Calculated properties

CoGeSe [#4] | HSE06 | calculated least direct gap 0.87 eV | calculated band gap with spin-orbit coupling 0.81 eV
europium(II) carbodiimide (EuCN2) [#62] | r2SCAN | nearest neighbours (C–N) 1.23 Å | nearest neighbours (Eu–N) 2.57 Å
K2BiMoO4(PO4) [#73] | r2SCAN | distance to the next valence band 0.00 eV
Sr2InGa3 [#8] | r2SCAN | elastic constant (C46) 2.5 GPa
WPd12In3 [P4/mmm] | r2SCAN | states at the Fermi level per eV per atom of its element (W 5d) 1.15 | states at the Fermi level per eV per atom of its element (Pd 4d) 0.28 | states at the Fermi level per eV per atom of its element (In 5s) 0.11 | states at the Fermi level per eV per atom of its element (In 5p) 0.18
Sc3In2Se6 [#12] | r2SCAN+rVV10 | mean Bader charge (Sc) 1.77 e | mean Bader charge (In) 0.83 e | mean Bader charge (Se) -1.16 e
La2PdPt3Sb4 [#115] | r2SCAN | absorption of a small sphere in water (400 to 700 nm) 17 μm²/μm³ | absorption of a small sphere in water (700 to 1350 nm) 7.3 μm²/μm³
Ti3NbRu4 [#47] | r2SCAN | electrons per atom (filled shells, Ti 3d) 2.7 | band centre from the Fermi level (filled shells, Ti 3d) -3.00 eV | electrons per atom (filled shells, Nb 4d) 4.1 | band centre from the Fermi level (filled shells, Nb 4d) -3.72 eV | electrons per atom (filled shells, Ru 4d) 7.3 | band centre from the Fermi level (filled shells, Ru 4d) -3.42 eV
SrC8 [#191] | r2SCAN | nearest neighbours (C–C) 1.43 Å | nearest neighbours (Sr–C) 2.83 Å
Ba7Pt(BO3)6 [#148] | r2SCAN | electrons per atom (filled shells, O 2p) 5.1 | band centre from the valence band top (filled shells, O 2p) -2.39 eV
Tl2ThSnTe4 [P2/m] | r2SCAN+rVV10 shifted to the HSE06 gap | refractive index at 589 nm (at 7° from c) 4.51 | refractive index at 589 nm (along b) 5.29 | refractive index at 589 nm (nearly perpendicular to the bc plane) 5.36
Na2HgF6 [#58] | r2SCAN | effective density of valence states at 300 K 2.5e+21 per cm³ | distance to the next valence band of its spin 0.00 eV | distance to the valence top of the other spin 0.75 eV
PtSc4Se2S [#10] | r2SCAN | mean Bader charge (Pt) -2.19 e | mean Bader charge (Sc) 1.66 e | mean Bader charge (Se) -1.44 e | mean Bader charge (S) -1.56 e
GaNpCl4 [#166] | r2SCAN+rVV10 | electron density of states mass 17 m_e | effective density of conduction states at 300 K 1.8e+21 per cm³ | distance to the next conduction band of its spin 0.00 eV | distance to the conduction bottom of the other spin 0.79 eV | hole mass 4.4 m_e | hole density of states mass 2.2 m_e
CaMnZnH6 [#194] | r2SCAN | field gradient Vzz (Ca) -0.46 ×10²¹ V/m² | field gradient's asymmetry (Ca) 0.71 | quadrupole coupling size (Ca) 0.458 MHz | highest NQR line (Ca) 0.093 MHz | field gradient Vzz (Mn) -3.35 ×10²¹ V/m² | field gradient's asymmetry (Mn) 0.49
Ca2PbSi3O9 [P-1] | r2SCAN | electron mass (at 9° from b) 0.63 m_e | electron mass (at 19° from a) 1.8 m_e | electron mass (at 7° from the normal to the ab plane) 4.3 m_e